Computed values

Q: What does DFT-r2SCAN give for the (110) surface of Y4Ga2O9 in C2/m?
A: The specific surface energy is 0.98 J/m2.